{"formula": "CF2OS", "sg": "P2_1/c, monoclinic", "xc": "HSE06+BSE", "remark": "doubtful: the result may have an error that comes from the set-up or the analysis", "lowest dipole-allowed exciton energy [eV]": 3.936}
{"formula": "C7H5P", "sg": "Pc", "case": "+1% uniaxial strain along [010], other dimensions held", "xc": "HSE06+BSE", "lowest dipole-allowed exciton energy [eV]": 2.806}